r2SCAN gives AlGa₂InSe₆ [C2/c] a minimum atomic pair distance r_min of 2.380 Å.